First-principles data

r2SCAN gives a (1 1 0) slab of Ti-Fe-Cu-Al compound TiFeCuAl (F-43m) (12.4 Å film) a work function of 4.39 eV.
HSE06 gives the (0001) surface of TaAlSi (P3212) (9.0 Å film) (remark: doubtful) a work function of 3.95 eV.